DFT results

| Crystal | Space group | Functional | Result |
|---|---|---|---|
| orthorhombic KGe3P3 | Pmc2_1 | r2SCAN | ε_inf 7.38 |
| rhombohedral CoNa3H6 | R-3 | r2SCAN | ε_inf 3.32; lowest optical phonon frequency ω_opt(Γ) 53 cm^-1; max. Gamma-point phonon frequency (incl. LO/TO splitting) 1971 cm^-1 |